First-principles data

compound & space group & functional & theoretical Eg^dir [eV] & measured \\
\hline
BeTe & F-43m & HSEsol & 4.478 & smallest direct gap 4.1 eV (298 K) \\